Calculated properties

Compound  Space group  Functional  Reflectivity (450 nm) [%]  Reflectivity (550 nm) [%]  Reflectivity (633 nm) [%]  Reflectivity (650 nm) [%]
orthorhombic BaLa5Ag6  Cmmm  r2SCAN  43  57  48  48
rhombohedral Zn3InSb3  R-3  r²SCAN+rVV10  55  49  46  46
cubic Sr4ZnFe3O12  Im-3m  r²SCAN+U  40  25  25  27
tetragonal La5Ir2AuIn2  P4/mbm  r2SCAN  48  50  54  55
orthorhombic Sc3Ir2Zn  Cmmm  r2SCAN  43  53  56  56
Ca2Ni2GaC  Immm  r2SCAN  42  48  48  47
rhombohedral YScTeSe  R3m  r2SCAN  23  32  48  53
Sc2Rh3Al  Cmmm  r2SCAN  36  46  54  55